Simulation summary

## amorphous InGaZnO4 of low density (4.75 g/cm³), O atom (bonded to 2 In, 1 Ga and 1 Zn; 3.28 Å from the defect) at an O vacancy (charge +2; the missing O was bonded to 2 In and 1 Ga; nearest metals In at 1.9 Å, In at 2.5 Å, Ga at 2.7 Å, Ga at 3.4 Å and In at 3.8 Å)
r²SCAN results
remark: not checked against measurements; a learned potential made the glass; without the cell's charged background, about 0.2 eV higher per unit of positive charge; with the core hole its sign may differ
initial-state O 1s binding-energy shift (relative to its element's mean in the defect-free film): 0.89 eV
initial-state O 1s binding-energy shift (relative to the same atom without the defect): 0.45 eV

## substitutional nitrogen impurity (N_O) in amorphous In-Ga-Zn-O of composition In:Ga:Zn = 1:3:2, at an O site originally bonded to Ga at 1.82 Å, Ga at 1.88 Å, Zn at 1.94 Å
HSE06 (relaxed in HSE06) results
remark: a learned potential made the glass; not checked against measurements, and a related check on crystals missed; the RPA puts such levels lower in energy; one site in one model
transition level below conduction band (+1/-1): 1.21 eV

## monoclinic HfO2(010) between W(110) electrodes, O atom (bonded to 2 Hf at 2.08 to 2.18 Å and 2 W at 2.18 to 2.22 Å; 1.7 Å into the monoclinic HfO2(010) from the electrode's outer plane) in a stack
PBEsol ΔSCF on r2SCAN geometries results
remark: atoms' shifts narrowly missed their lab check; one small model of the interface; the shift's zero is unsure by a few tenths of an eV
core-level O 1s binding-energy shift (relative to the mean line 3 to 5.5 Å from the metal in the monoclinic HfO2(010)): 0.40 eV
initial-state part of the O 1s shift (relative to the mean line 3 to 5.5 Å from the metal in the monoclinic HfO2(010)): 0.91 eV
final-state (screening) part of the O 1s shift (relative to the mean line 3 to 5.5 Å from the metal in the monoclinic HfO2(010)): -0.51 eV

## non-polar orthorhombic (Pbcn) HfO2 with La on 3.12% of the cation sites, Gd on 3.12% of the cation sites and compensating vacancies on 1.56% of the O sites, stress-free, one quasi-random Hf30LaGdO63 cell
HSE06 on r2SCAN+rVV10 geometries results
remark: not checked against measurements
energy relative to the polar Pca21 phase: 16.1 meV per formula unit

## solid Al(iPr-guan)2(NMe2), molecular crystal, space group C2/c, 2 formula units per primitive cell
r2SCAN-D4//rev-vdW-DF2 results
remark: the same calculation in rev-vdW-DF2 missed its lab check on differences between like compounds
static sublimation energy (no vibrations): 121.0 kJ/mol
sublimation enthalpy at 298 K (estimated as the static energy minus 2RT): 116.0 kJ/mol
D4 dispersion part of the static sublimation energy: 84.4 kJ/mol

## freestanding (0001)-oriented α-Al2O3 (corundum structure, R-3c) film 7 cation layers thick, indexed on a 4.8 × 4.8 × 13.0 Å cell, 2×2 cell, bare, doped with 1 Y for Al per 78 Å² cell, dopants in the middle layers
r2SCAN+rVV10 results
remark: not checked against measurements
mean effective coordination number of Y: 5.5
mean bond length of Y: 2.131 Å
mean Bader charge of Y: 2.18 e
mean change in the bond vectors far from the dopants: 0.02 Å

## diamond-cubic Ge in Fd-3m, V_Ge, at the measured lattice, charge -1, spin 1/2, about Cs symmetry, nucleus: Ge with 4 Ge at 2.45 to 2.49 Å, 2.49 Å from the atom with the most spin, mean of 2 alike
r2SCAN on HSE06 geometries results
remark: probably depends on the cell's size; sensitive to the k-mesh
net spin on the atom (in its Voronoi cell): 0.037 electrons

## Al(CH3)3 + HI → Al(CH3)2I + CH4 (gas-phase protonolysis)
CCSD(T)//ωB97X-D3(BJ) results
remark: the same calculation in ωB97M-V missed its lab check on activation energies; its basis overbinds saddles with such heavy atoms, so the barrier is probably too low
activation enthalpy at 298 K (from separated reactants, singlet path): 4.0 kJ/mol

## a free-standing (001) film of 6 cation layers cut from non-polar orthorhombic (Pbcn) HfO2, indexed on a 4.9 × 5.7 × 5.2 Å cell, with 2 H2O taken up on each face per 28 Å² cell
r2SCAN+rVV10 results
remark: not checked against measurements
change from the bulk in the spacing between cation layers 1 and 2 (counted from the surface, mean of both faces): 0.3 %
change from the bulk in the spacing between cation layers 2 and 3 (counted from the surface, mean of both faces): -0.1 %
change from the bulk in the spacing between cation layers 3 and 4 (counted from the surface, mean of both faces): 0.0 %

## α-Al2O3 in R-3c, Sb on Al's site, charge +1, spin 1/2, about C3 symmetry, nucleus: O with 3 Al at 1.85 to 1.97 Å and 1 Sb at 2.04 Å, 2.04 Å from the atom with the most spin, mean of 3 alike
HSE results
remark: this charge is never the stable one
principal ¹⁷O hyperfine value (smallest in size): -93.7 MHz
principal ¹⁷O hyperfine value (middle in size): -93.8 MHz
principal ¹⁷O hyperfine value (largest in size): -176 MHz
core-polarization part of the isotropic ¹⁷O hyperfine coupling: 21.2 MHz

## BBB adsorbate on CoSi2(111), Si-terminated
RPBE//rev-vdW-DF2 results
remark: the same calculation in rev-vdW-DF2 missed its lab check; a pose that displaces a surface atom is lower
formation energy (against BH3(g) and H2(g)): -0.66 eV

## gaseous Al(C2H5)2(acac), acac: acetylacetonate
PBE0-D3(BJ) results
Al-C distance (centre to ligand): 1.963 Å
Al-O distance (centre to ligand): 1.847 Å
intrinsic atomic orbital charge on the central Al: 1.21 e
Bader charge on the central Al: 2.41 e

## Mo((CH3)3CN)(N(CH3)2)2 adsorbed on Mo(111)
rev-vdW-DF2 results
net Bader charge on the adsorbate: -0.80 e
work function change on adsorption (one adsorbate per 1.55 nm²): -0.58 eV
highest harmonic wavenumber of the adsorbate: 3054 cm-1

## thermal ALD of IrAl on Al/Ir-terminated IrAl(110) using Ir(acac)3 followed by Al(C2H5)3, doses: 10 Pa for 2 s then 100 Pa for 10 s, with 5 s purges, acac: acetylacetonate
a mean-field microkinetic model on optB88-vdW//rev-vdW-DF2 (worse than guessing on published processes) results
remark: this model missed its lab check; the model has no sink for the precursor's carbon, so any that stays limits growth; no growth of IrAl, with solid Al2O3 favoured; that may be false, as this functional puts deposition too far uphill
net Al growth per cycle (100 °C): 0.00 atoms/nm²
net Ir growth per cycle (100 °C): 0.00 atoms/nm²
net Al growth per cycle (200 °C): 0.00 atoms/nm²
net Ir growth per cycle (200 °C): 0.00 atoms/nm²

## InP (F-43m) with Sn replacing 3.7% of the In atoms (7.3×10²⁰ cm⁻³), periodic array of neutral dopants, at the undoped r2SCAN+rVV10 lattice
r²SCAN results
remark: not checked against measurements; rough, as the carriers share unlike valleys
mean linear lattice strain if the cell were freed: 0.197 %
linear lattice strain per dopant density: 2.71 Å³
theoretical change in the band gap from the dopants' lattice strain alone: -0.035 eV

## a free-standing (011) film of 5 cation layers cut from non-polar orthorhombic (Pbcn) ZrO2, indexed on a 5.0 × 5.6 × 5.2 Å cell, bare
HSE06 on r2SCAN+rVV10 geometries results
remark: not checked against measurements
energy of the crystal that it was cut from relative to the bulk monoclinic (P21/c) phase: 112.1 meV per cation

## Rh in Fm-3m, helium diffusing interstitially, at the highest saddle for diffusion in three dimensions, He next to 4 Rh
r²SCAN results
remark: rough, from a coarse k-mesh
relaxation volume: 8.6 Å³

## ZrO2 in the polar orthorhombic Pca2_1 structure with Y replacing 6.25% of the cations and O vacancies on 1.56% (compensating) and 3.12% (uncompensated) of the O sites, stress-free, one quasi-random Zr30Y2O61 cell, lowest unconstrained path found for polarization reversal in 32 formula units
r2SCAN+rVV10 results
remark: the saddle is unconfirmed
volume per cation site (at the transition state): 34.11 Å³
theoretical band gap (at the transition state): 1.15 eV

## indium–platinum neutral-atom pair in isolation, lowest electronic state found, relative to the separate atoms
scalar-relativistic Hartree-Fock results
remark: not checked against measurements
interaction energy (0.9 Å apart): 484.0 eV
interaction energy (1 Å apart): 307.9 eV

## pristine (001) facet of monoclinic-phase WO3, ordered monolayer of the amine C4H11N (R-NH2 → RNH2*, R = butyl), 3.69 molecules per nm², 2 per cell
rev-vdW-DF2 results
remark: this kind of calculation missed its lab check; such changes were mostly too negative
change in work function on coating (the step in the vacuum level, with no band bending): -2.13 eV

## interstitial H near the interfaces of the Si(001)/SiO2/HfO2 stack, 0.2 Å into the Si from interface 1, the upper (001) face of Si against SiO2, bonded to 2 Si at charge +1, bonded to 1 Si at charge -1
HSE results
remark: one site in one model; this method missed its lab check
transition level above valence band of Si (0/-1): 0.93 eV
transition level below conduction band of Si (0/-1): 0.20 eV
transition level above valence band of amorphous SiO2 (0/-1): 4.88 eV
transition level below conduction band of amorphous SiO2 (0/-1): 2.59 eV
transition level above valence band of amorphous HfO2 (0/-1): 4.13 eV
transition level below conduction band of amorphous HfO2 (0/-1): 1.43 eV

## HfN in Fm-3m, cobalt diffusion via vacancies, on N's site, paired with a vacancy of N
PBEsol on r2SCAN geometries results
remark: not checked against measurements; activation energies built on it missed their lab check
migration barrier (in all three dimensions): 2.93 eV
top of the highest hop in which the guest moves (above the lowest guest-vacancy pair): 2.76 eV

## a-Ga-Zn-O (cation ratio Ga:Zn = 1:2), Ga atom (neighbours O at 1.85, 1.85, 1.85 and 1.87 Å; nearest metal Ga at 2.73 Å; 4.3 Å from the defect) at an O vacancy (charge +1; the missing O was bonded to 1 Ga and 3 Zn; nearest metals Ga at 2.0 Å, Zn at 2.2 Å, Zn at 2.3 Å, Zn at 2.7 Å and Zn at 3.3 Å)
r²SCAN results
remark: a learned potential made the glass; this form is never the stable one in HSE06
net s spin on the atom (in its PAW sphere): 0.003 electrons
net p spin on the atom (in its PAW sphere): -0.001 electrons
net d spin on the atom (in its PAW sphere): 0.002 electrons

## interstitial of Mo within the atomic layer of unsupported monolayer 2H-MoSSe (Janus)
r2SCAN+rVV10 results
remark: the same atoms are lower as another defect; not checked against measurements
formation energy when neutral (from bcc Mo): 4.44 eV